amorphous InGaZnO4, O atom (bonded to 2 Ga and 1 Zn; 3.58 Å from the defect) at an O vacancy holding one H (charge +1; as H on metal; the missing O was bonded to 1 In and 2 Ga; nearest metals Ga at 1.9 Å, Ga at 2.1 Å, In at 2.3 Å, Zn at 2.8 Å and Zn at 3.1 Å) by DFT-r2SCAN (remark: such values missed their lab check; a learned potential made the glass; includes a lasting rearrangement of the glass) → nuclear quadrupole coupling constant C_Q of ¹⁷O 4.38 MHz, quadrupolar asymmetry parameter η_Q 0.41